surface step Al(CH₃)₂BrCl* + ScBr₂* → Al(CH₃)BrCl* + Sc(CH₃)Br₂* on the Al/Sc-terminated (111) face of Al₃Sc; rev-vdW-DF2 (remark: the saddle is only one stage's, and another may be higher; DFT didn't follow the whole path); Al-C distance in the transition state (breaking bond) 3.59 Å; C-Sc distance in the transition state (forming bond) 2.19 Å; magnitude of the transition state's imaginary frequency (rigid slab) 71 cm-1; net Bader charge on the adsorbate in the transition state -0.43 e; zero-point correction to the forward barrier -0.04 eV